- regular Si-O bond near the interface of SiO2 on Si0.75Ge0.25(001) strained to Si, 0.8 Å into the amorphous SiO2 from interface 1, total charge 0, reaction: Si-O + H2 → Si-H + H-O: HSE06 + transition-state theory with a kT/h prefactor (remark: one path at one site in one model; not checked against measurements) log10 of the zero-point-corrected forward rate per second (at 125 °C) -26.7, log10 of the zero-point-corrected forward rate per second (at 400 °C) -10.3, log10 of the zero-point-corrected reverse rate per second (at 125 °C) 5.3, log10 of the zero-point-corrected reverse rate per second (at 400 °C) 8.6